HSE06 predicts that a substitutional Sc impurity at the Sn site in rutile tin dioxide (charge 0, spin 1/2, about Cs symmetry, nucleus: Sn with 6 O at 2.00 to 2.16 Å, 2.16 Å from the atom with the most spin) (remark: the isotropic part lacks core polarization) has a smallest-magnitude ¹¹⁹Sn A-tensor principal component of 111 MHz, an intermediate-magnitude principal component of the tin-119 hyperfine interaction of 115 MHz and a largest-magnitude principal value of the ¹¹⁹Sn hyperfine tensor of 127 MHz.

r2SCAN-D4//ωB97X-D3(BJ) gives the entrance-channel complex of the gas-phase In(CH3)2F + HF → In(CH3)F2 + CH4 protolysis (singlet) (remark: not checked against measurements) a relative enthalpy at 298 K (vs. separated reactants) of -79.3 kJ mol⁻¹.

LAK with a full core hole on r2SCAN geometries predicts that an O atom (neighbours Ga at 1.82 Å (which has 4 O), Ga at 1.87 Å (4 O), Ga at 2.06 Å (5 O)) in a-Ga-Zn-O (cation ratio Ga:Zn = 5:1) (defect-free, quenched sample 3, 1 eV broadening, energy scale calibrated to ZnO's measured peak) (remark: such values missed their lab check; a learned potential made the glass) has an E_onset (O K-edge, σ = 0.25 Mb) of 532.72 eV, a center of mass of the O K-edge XAS spectrum between 528 and 548 eV of 538.73 eV, an O K-edge XANES peak energy (peak 1 of 2) of 534.6 eV and an O K-edge photoabsorption peak location (no. 2 of 2) of 536.8 eV.

r2SCAN+rVV10 on r2SCAN geometries predicts that brittle cleavage on a (100) plane containing an interstitial oxygen layer in Cu (copper) (space group Fm-3m) (3.92 O per nm² or 1 per 4 primitive cells of the plane, neutral cell, cut between atomic planes 1.79 Å apart) (remark: not checked against measurements) has a change in relaxed cleavage energy per oxygen atom (energy of segregation from the crystal to the cleaved surface, negative means embrittlement) of -2.44 eV, a relative change in relaxed work of separation with respect to the pure crystal of -37.5 % and a relaxed cleavage energy (sum over both faces) of 2.54 J/m^2.

HSE06 on r2SCAN geometries gives a metal with a share of the trapped electrons at an O vacancy (charge 0) in a-In-Ga-O (cation ratio In:Ga = 1:5) (remark: such values missed their lab check; a learned potential made the glass; some sites include a lasting rearrangement of the glass) a mean absolute ⁷¹Ga NQCC (C_Q) across 50 sites where that atom is Ga of 22.9 MHz, a minimum absolute ⁷¹Ga quadrupolar coupling constant C_Q among 50 sites where that atom is Ga of 9.7 MHz, a highest gallium-71 quadrupolar coupling magnitude C_Q across 50 sites where the atom is gallium of 37.0 MHz, a 1σ spread of the ⁷¹Ga NQCC (C_Q, absolute value) across 50 Ga-occupied sites of 6.2 MHz, a mean absolute value of the quadrupole coupling C_Q of ⁷¹Ga at the 40 sites bonded to 3 O atoms of 23.4 MHz and a mean absolute value of the quadrupole coupling C_Q of ⁷¹Ga at the 10 sites bonded to 4 O atoms of 21.1 MHz.

LDA on r2SCAN+rVV10 geometries gives a free-standing (001) slab of polar orthorhombic (Pca21) ZrO2 with 3 cation layers (polar axis c, bare) (remark: not checked against measurements; it may have no barrier to the lower form; only metastable) a vacuum level difference between the polar faces (positive minus negative) of -2.06 eV.

PBEsol ΔSCF on r2SCAN+rVV10 geometries predicts that a surface N atom (bonded to H and Si, and to C of the adsorbate; donating an H bond to N; 0.6 Å below the adsorbate-free surface's top heavy atom) beside reacted 2,2,6,6-tetramethyl-3,5-heptanedione (enol) (inserted into a surface Si-N bond) on Si3N4 (amorphous, 4.3 NH2 + 4.3 NH per nm²) (coverage 0.43 per nm²) (remark: its lab check passed, but had no case like this; one small patch, and a learned potential made the glass; the surface is metastable, as it has a lower form; other products may be lower) has a N 1s binding energy (referenced to the vacuum level of the adsorbate-free surface, calibrated to one measured line) of 401.68 eV and a N 1s relative binding energy (substrate line set to zero) of 0.51 eV.

ωB97M-V//r2SCAN+rVV10 gives the reaction Ca(C2H5)* + F* + C2H6(g) → Ca(C2H5)2* + HF(g) at a top Ca atom (originally bonded to 7 F) on CaF2(111) (1.52 nm² cell) (remark: not checked against measurements) a ΔE_uptake of the ligand of 3.29 eV.

PBEsol ΔSCF on r2SCAN+rVV10 geometries gives an O atom (in CO; bonded to C) of the adsorbed product of the step CoCp(CO)2 → Co(C5H5)(CO)* + CO* on bare Pd(111) surface (coverage 0.95 per nm²) (remark: not checked against measurements; may be in another magnetic state; the product may have lower forms) an E_B(O 1s) plus adsorbate-free surface work function, minus E_B of O bonded to C in gaseous CoCp(CO)2 of -2.85 eV.

HSE06 on r2SCAN geometries predicts that CdTe (F-43m) with I on 3.12% of the Te sites (4.5×10²⁰ cm⁻³) (periodic array of neutral dopants, at the undoped r2SCAN+rVV10 lattice, no spin-orbit coupling) (remark: not checked against measurements) has a Fermi velocity relative to that of the undoped band, corrected for supercell zone folding of 1, a spectral weight of the unfolded band at the Fermi surface of 98 %, a projection of the band onto I atoms at the Fermi surface of 1.7 % and a band weight on replaced host atom (undoped, at FS) of 1.7 %.

PBEsol on rescaled r2SCAN geometries gives cleavage along a (10-10) plane doped with F at N sites in TaN (tantalum nitride) (space group P-6m2) (WC-type structure, 2.95 F per nm² or 1 per 4 primitive cells of the plane, neutral cell, cut between atomic planes 1.70 Å apart, with N outermost on one side and Ta on the other) (remark: not checked against measurements; may be of another magnetic state) a change in the work of rigid separation from the pure host value, per fluorine atom of -5.35 eV, a critical stress σ_c for rigid cleavage, estimated at the r²SCAN peak-stress opening of 46.3 GPa and a peak traction change Δσ_max/σ_max,0 relative to the pure crystal (estimated at the r²SCAN peak opening) of -26.5 %.

a mean-field microkinetic model on optB88-vdW//rev-vdW-DF2 (worse than guessing on published processes) predicts that the thermal ALD cycle for Ni2Al3 on the Al-terminated (10-11) face of Ni2Al3 with Ni(PF3)4 in the first half-cycle and AlH3(N(CH3)3) in the second (doses: 10 Pa for 2 s then 100 Pa for 10 s, with 5 s purges) (remark: this model missed its lab check; the cycles deposit an excess of the co-reactant's metal, with solid AlF3 favoured; the co-reactant alone keeps depositing its own metal; not yet steady) has a net growth per cycle (GPC) of Al at 100 °C of 1100 atoms/nm² and a net growth per cycle (GPC) of Ni at 100 °C of 0.00 atoms/nm².

PBEsol at r2SCAN's lattice predicts that interstitial N in 3C-SiC (space group F-43m) (3C polytype, charge 0, C2v symmetry) has a bond length r(N–C) in the defect centre of 1.385 Å.

HISS gives interstitial O near the interface of Al2O3 on cation-terminated In0.5Ga0.5As(001) (6.0 Å into the In0.5Ga0.5As from interface 2, the lower cation-terminated (001) face of In0.5Ga0.5As against Al2O3, bonded to 1 As + 1 Ga + 1 In at charge +2, bonded to 2 Ga + 2 In at charge -2) (remark: one site in one model; its depth differs with its charge; the same calculation in HSE06 missed its lab check) a thermodynamic charge-state transition energy (+2/0) from the valence band top of In0.5Ga0.5As of 0.17 eV.

LAK on r2SCAN geometries predicts that an O atom (bonded to 4 Zn; 3.64 Å from the defect) at interstitial H (charge -1; as a hydroxyl; nearest metals Zn at 2.4 Å, Zn at 2.6 Å, Zn at 2.6 Å, Zn at 2.6 Å and Zn at 2.7 Å) in a-Ga-Zn-O (cation ratio Ga:Zn = 1:2) (remark: such values missed their lab check; a learned potential made the glass; metals trap two of the electrons, and in HSE06 such forms are almost never as stable as charge +1; includes a lasting rearrangement of the glass) has a C_Q (e²qQ/h) of ¹⁷O of 1.73 MHz.

r2SCAN predicts that Ni on Si's site near the interface of pseudomorphic Si0.75Ge0.25 on Si(001) (2.1 Å into the Si0.75Ge0.25 from interface 1, at a site bonded to 4 Si) (remark: one site in one model) has a U_eff = E(q+1) + E(q−1) − 2E(q) at q = 0 of 0.43 eV and a U_eff = E(q+1) + E(q−1) − 2E(q) at q = -1 of 0.37 eV.

HSE06-D3//r2SCAN+rVV10 gives hexafluoroacetylacetone (enol) adsorbed on bare monoclinic HfO2(001) (coverage 0.95 per nm², intact) (remark: not checked against measurements; the surface is metastable, as it has a lower form; at best metastable, as a reacted form is lower in r2SCAN+rVV10; a bond of the surface opens) an adsorption energy (negative if bound) of -3.36 eV.

PBEsol gives Bi/Rh(111) (single adatom) (unreacted with the surface) (remark: the same calculation in r2SCAN+rVV10 missed its lab check) an energy gain on adsorption of an isolated atom, E(slab) + E(free atom) − E(adatom/slab) of 4.65 eV.

HSE06 predicts that Sn on Ge's site next to interstitial H in zinc-blende SiGe (space group F-43m) (an ordered alloy, charge 0, spin 1/2, about C3v symmetry, nucleus: Si with 1 H at 1.56 Å, 3 Ge at 2.39 Å and 1 Sn at 2.85 Å, 2.85 Å from the atom with the most spin) (remark: this charge is never the stable one; sensitive to the k-mesh) has a Voronoi spin population of the atom of 0.062 electrons, a spin-up minus spin-down p occupation in the atom's PAW sphere of -0.007 electrons and a d-projected spin magnetization within the atom's PAW sphere of 0.018 electrons.

optB88-vdW//rev-vdW-DF2 predicts that the reaction CH2NH* → CHNH* + H* on Al-terminated D023-ZrAl3(110) (remark: not checked against measurements) has a surface reaction energy ΔE, each adsorbate in its own cell of 0.08 eV.

r2SCAN+rVV10 predicts that (Ga, V) co-doped monoclinic HfO2 (P21/c) with 9.38% Ga and 9.38% V on the cation sites (stress-free, one quasi-random Hf26Ga3V3O64 cell) (remark: not checked against measurements) has a shortest edge length of the pseudo-cubic unit cell of 5.063 Å, a pseudocubic lattice parameter b_pc, with a_pc ≤ b_pc ≤ c_pc of 5.065 Å and a largest of the three pseudocubic cell lengths of 5.323 Å.

r2SCAN gives an O atom (bonded to 2 Ga and 1 Zn; 3.33 Å from the defect) at interstitial H (charge +1; as a hydroxyl; nearest metals Ga at 2.5 Å, Ga at 2.5 Å, Zn at 2.9 Å, In at 3.0 Å and In at 4.0 Å) in amorphous In-Ga-Zn oxide (In:Ga:Zn = 1:2:1) (remark: not checked against measurements; a learned potential made the glass; includes a lasting rearrangement of the glass; without the cell's charged background, about 0.2 eV higher per unit of positive charge; with the core hole its sign may differ) an initial-state O 1s core-level binding energy shift relative to the O average in the defect-free film of -0.20 eV and an initial-state O 1s core-level binding energy shift relative to the same atom in the defect-free structure of -0.03 eV.

binary-encounter-Bethe (BEB) theory on G0W0 levels//ωB97X-D3(BJ) predicts that gaseous AlMe(SMe) (name: (methanethiolato)(methyl)aluminium) (remark: not checked against measurements) has an ionization rate constant K_iz for Maxwellian electrons at T_e = 2 eV of 8.9e-16 m³/s, an ionization rate constant K_iz for Maxwellian electrons at T_e = 3 eV of 5.4e-15 m³/s, an ionization rate constant K_iz for Maxwellian electrons at T_e = 5 eV of 2.8e-14 m³/s and an ionization rate constant K_iz for Maxwellian electrons at T_e = 10 eV of 1.2e-13 m³/s.

PBEsol gives the band of the C-H stretch of CH3 bonded to Ru and Si (the lower in wavenumber of 2 such; 2 modes per cell) at the reacting site after the step SiHMe3 → SiMe3* + H* on pristine Ru(0001) (1.0 nm² cell) (remark: such values missed their lab check in r2SCAN+rVV10; the product may have lower forms) an intensity-weighted harmonic frequency ΣI_iω_i/ΣI_i of 2364 cm⁻¹.

HISS predicts that the complex formed by the F interstitial and a substitutional Sc impurity at the Ga site in wurtzite gallium nitride (net spin 1 μB at charge 0 and 0 μB at charge -1) (remark: one charge is never the lowest (negative U); one vibration describes it poorly; such barriers missed their lab check, and real ones can be far lower) has a classical electron-capture energy barrier from the crossing of the configuration-coordinate curves, initial charge 0 of 0.41 eV.

PBEsol on HSE06 geometries predicts that Pd on Mg's site in MgO (space group Fm-3m) (charge -1, spin 1/2, about D4h symmetry, nucleus: O with 5 Mg at 1.92 to 2.08 Å and 1 Pd at 2.38 Å, 2.38 Å from the atom with the most spin, mean of 2 alike) has a Fermi contact hyperfine coupling a_iso of ¹⁷O of 6.47 MHz, a ¹⁷O dipolar hyperfine coupling T (A∥ = a_iso + 2T) of -0.07 MHz, an electric quadrupole interaction constant eQV_zz/h of O-17 of 0.56 MHz and a Voronoi spin population of the atom of -0.006 electrons.

r2SCAN+rVV10 predicts that an I atom (bonded to Ti, and to 2 Ni of the surface) of intact adsorbed TiI4 on bare NiSi(010), in the setting Pnma, whose b is the shortest axis (coverage 0.89 per nm²) (remark: the thin slab distorts; the surface is metastable, as it has a lower form; partly dissociated, with a bond stretched by over 18%; at best metastable, as a reacted form is lower) has a d_I-Ti of 3.12 Å, a minimum I–Ni bond distance to the substrate of 2.66 Å, an I-Ni bond length to surface (max) of 2.70 Å and a perpendicular height above the outermost heavy atom of the adsorbate-free substrate of 2.4 Å.

LC-ωPBE-D3(BJ)/SMD//B3LYP-D4 gives reaction of Zn(OH)(H2O)2-OIn(OH)2(H2O) with H2C2O4 in water breaking the Zn-O bond (cluster model of an In, Ga, Zn or Sn oxide such as IGZO or ITO) (3 further explicit waters, etchant at 1 mol/L, a path on which the metal first binds the new group) (remark: this method missed its lab check; includes the metal's uptake of water; the metal may hold too few waters; forms with a further bridge, which can be much lower, were left out) a G(product complex) − G(separated reactants) at 25 °C of -84.4 kJ mol⁻¹.

r2SCAN predicts that one excess Al atom in ZrB2 (zirconium diboride) (space group P6/mmm) (having taken the site of one B, which it pushed off) has a μ(Al) of 0 μ_B, an Ω_rel of 24.0 Å3, a minimum Al-B distance of 2.05 Å and a minimum Al-Zr distance of 2.63 Å.

LAK ΔSCF on r2SCAN geometries gives a Ga atom (with a share of the trapped electrons; neighbours O at 1.86, 1.87 and 1.87 Å; nearest metal Zn at 2.61 Å; 1.63 Å from the defect) at an O vacancy (charge 0; the missing O was bonded to 1 Ga and 3 Zn; nearest metals Ga at 1.6 Å, Zn at 1.7 Å, Zn at 1.8 Å, Zn at 2.7 Å and Zn at 3.0 Å) in amorphous In-Ga-Zn oxide (In:Ga:Zn = 1:3:6) (remark: not checked against measurements; a learned potential made the glass) a Ga 2p XPS binding energy shift vs. the mean over Ga atoms in the defect-free film of -0.68 eV.

r2SCAN ΔSCF on r2SCAN+rVV10 geometries gives an O atom (bonded to C; O-C 1.15 Å) of intact adsorbed Mo(CO)6 on bare h-La2O3(0001) (coverage 0.83 per nm²) (remark: not checked against measurements; a bond of the surface opens) an initial-state part of the O 1s shift (relative to O bonded to C in gaseous hexacarbonylmolybdenum) of -1.37 eV.

r2SCAN predicts that an In atom (bonded to 6 O; 2.69 Å from the defect) at two interstitial H from a split H2 (charge 0; as one H on metal and a hydroxyl; the metals nearest to either H are In at 1.7 Å, Ga at 2.5 Å, In at 2.7 Å, In at 2.8 Å and In at 3.0 Å) in a-In-Ga-O (cation ratio In:Ga = 2:1) (remark: not checked against measurements; a learned potential made the glass; with the core hole its sign may differ) has an initial-state In 1s core-level binding energy shift relative to the In average in the defect-free film of -0.10 eV and an initial-state In 1s core-level binding energy shift relative to the same atom in the defect-free structure of 0.34 eV.